Calculated properties

Within rev-vdW-DF2, MoCl5 (P-1) (remark: has imaginary modes; open d shells are described poorly without a U) is found to have an energy of a P21/c structure above this one of 0.003 eV/atom and an energy of a Pnma structure above this one of 0.002 eV/atom. Within rev-vdW-DF2, NbI5 (niobium(V) iodide) (P-1) (remark: has imaginary modes) is found to have an energy of a P21/c structure above this one of 0.012 eV/atom.